First-principles data

- (110)-oriented ordered Sc₀.₆Al₀.₄N surface in I4/mmm, t_film = 8.7 Å: PBE ionisation energy 3.64 eV
- Au₃Ag₂, film with its surfaces parallel to the (001) planes, around 7 Å thick, {110} surface in the parent cubic setting, substitutional Cu on the outermost Ag sites: PBEsol density of states N(E) averaged over approximately E_F ± 0.2 eV 0.308 states/eV per atom